| crystal | space group | functional | result |
|---|---|---|---|
| TaNb2Fe intermetallic | I4/mmm | DFT (r2SCAN) | Ta-projected spin moment magnitude from a calculation with spin-orbit coupling 0.31 μB; Fe-projected spin moment magnitude from a calculation with spin-orbit coupling 1.97 μB |
| AgBePO4 | I-4 | DFT (r2SCAN) | energy separation ΔE to the next valence band 0.49 eV |
| YCrO4F | C2/m | r2SCAN + SOC | valence-band spin splitting 0.00 meV; linear-in-k valence-band spin-splitting parameter 0.00 eV Å; conduction-band spin splitting Δc 0.00 meV; conduction-band spin-splitting coefficient α 0.00 eV Å |
| Rb2PbP4O12 | I-4 | r2SCAN shifted to the HSE06 gap | ordinary refractive index at 589 nm 1.63; refractive index for 589 nm light polarised parallel to the c-axis 1.65 |
| lanthanum indium oxide La5In3O | I4/mcm | DFT (r2SCAN) | Re εr at 633 nm wavelength -1.9; Im(ε) at 633 nm 15 |
| Ba2MnUTe5 | Cmc21 | r2SCAN+rVV10 | ΔHf -1.42 eV per atom |
| zavaritskite (BiOF) | P4/nmm | DFT (r2SCAN) | closest Bi–O contact distance 2.34 Å; closest Bi–F contact distance 2.58 Å |
| rubidium samarium terbium oxide Rb2SmTbO4 | P2/m | DFT (r2SCAN) | mh* (5° from a) 2.0 m0; hole effective mass along b 2.1 m0; hole mass 5° off the ab-plane normal 3.9 m0 |
| yttrium cobalt aluminum germanide Y2CoAl4Ge2 | I4/mmm | DFT (r2SCAN) | shear modulus 73.1 GPa; Young's modulus 176 GPa; lateral contraction ratio ν 0.20; D_calc 4.94 g/cc; bulk modulus under hydrostatic loading 98.6 GPa; universal elastic anisotropy index 0.11 |
| Ag2Al5 | R-3m | DFT (r2SCAN) | CIELAB lightness L* 91; CIELAB a* 2; colour coordinate b* -2; metric chroma C*ab 3 |
| La5Ni5Cu2 intermetallic | C2/m | DFT (r2SCAN) | calculated E_gap 0.00 eV |
| calcium zirconium niobium nitride Ca3ZrNb2N6 | C2/m | DFT (r2SCAN) | absorption cross section per unit volume of a small sphere in water from 400 to 700 nm 8.0 μm²/μm³; absorption cross section per unit volume of a small sphere in water from 700 to 1350 nm 22 μm²/μm³ |